DFT results

With PBE, we obtain for RhCuAl2 (P3m1, No. 156) (remark: doubtful) an electronic density of states near the Fermi level (within about 0.2 eV) of 0.460 states/eV per atom.